Calculated properties

* C16H28CuN2O10S4 (space group P-1): HSE06 calculated VBM–CBM gap 1.59 eV
* Li6Sr3Nb2O11 (space group Pmma, no. 51): r²SCAN electron effective mass along a 1.9 mₑ, me*[010] 2.6 mₑ, electron effective mass along c 5.8 mₑ
* Rb2HgPdBr6 (space group I4/mmm): r2SCAN+rVV10 valence-band separation Ev1 − Ev2 0.66 eV
* AgPuI4 (space group P2/m, no. 10): r2SCAN+rVV10 shortest Ag–I bond length 3.03 Å, shortest Pu–I bond length 3.06 Å